DFT results

## thermally activated (plasma-free) ALD of NbSi2 on NbSi2(10-12) with Si termination, exposures in the order Nb(CH3O)5, Si2Cl6, H2, doses: 10 Pa for 2 s then 100 Pa for 10 s then 100 Pa for 10 s, with 5 s purges
a mean-field microkinetic model on rev-vdW-DF2 (worse than guessing on published processes) results
remark: this model missed its lab check; growth from the precursor alone may be false; the model has no sink for the precursor's carbon, so any that stays limits growth; saturation is unsure, as dense layers rebuild the surface; no growth of NbSi2, with solid C favoured; that may be false, as this functional puts deposition too far uphill; not yet steady
net Nb growth per cycle (200 °C): 0.00 atoms/nm²
net Si growth per cycle (200 °C): 0.0073 atoms/nm²